Calculated properties

Q: What does r2SCAN+rVV10 give for a vacuum-separated HfO$_2$ (011) slab containing 8 cation planes and constructed from the non-centrosymmetric orthorhombic structure (space group Pca2_1) (polar c axis, coverage of 1 HCl per 37 Å² on each face) (remark: not checked against measurements; it may have no barrier to the lower form; sensitive to the arrangement of H; only metastable; the k-mesh can miss a band edge)?
A: The electron affinity from the bulk CBM at the positive polar surface is 2.20 eV and the electron affinity E$_{vac}$ − E$_C$ (bulk E$_C$, surface with negative bound polarization charge) is 4.52 eV.

Q: What does one-shot HSE06 on r2SCAN+rVV10 orbitals and geometries give for a vacuum-separated ZrO$_2$ (011) slab containing 12 cation planes and constructed from the non-centrosymmetric orthorhombic structure (space group Pca2_1) (polar along c, F⁻ addition (positive face) paired with O-to-F exchange (negative face), 1 of each per cell, in-plane area 38 Å²) (remark: not checked against measurements; the k-mesh can miss a band edge)?
A: The electron affinity from the bulk CBM at the positive polar surface is 3.68 eV and the electron affinity E$_{vac}$ − E$_C$ (bulk E$_C$, surface with negative bound polarization charge) is 1.60 eV.